Computed values

compound	space group	system	theory	DOS near E$_{F}$ (about ±0.4 eV) [states/eV per atom]
Ta$_{3}$W$_{5}$	No. 229	Nb substituting for Ta, 1 out of 12	rMS-RPBEl	0.535